DFT results

When VMoCo2Ni2 (#5) is calculated with PBE, the formation energy is -0.09 eV/atom.